At the MACE-MPA-0 (machine-learned potential) level, SnZn3O4 in P3m1 (remark: without LO-TO splitting) shows a top optical phonon of 543 cm-1.